Computed values

Within r²SCAN+U+rVV10, rhombohedral MnIn₆Cl₈ (space group R3̄) is found to have a mean atomic volume of 28.8 A^3/atom.

triclinic Sc₁₁Nb₃O₂₄ (space group P1) was studied in DFT (r2SCAN), where its ΔE_hull equals 12 meV per atom, its cohesive energy E_c equals 7.08 eV/atom and its density equals 4.47 g/cm3.

Within DFT (r2SCAN), tetragonal CaFeIn₅ (space group P4/mmm) is found to have a 3d-projected electron count per Fe site in the occupied bands of 6.7, an occupied Fe 3d band centre relative to E_F of -2.68 eV, a 5s-projected electron count per In site in the occupied bands of 1.2, an occupied In 5s band centre relative to E_F of -5.45 eV, a 5p-projected electron count per In site in the occupied bands of 2.2 and an occupied In 5p band centre relative to E_F of -3.00 eV.

Within r²SCAN+rVV10, monoclinic C₈H₁₆Cl₂S₂Se (space group C2/c) is found to have a hole eff. mass (c direction) of 2.4 m0.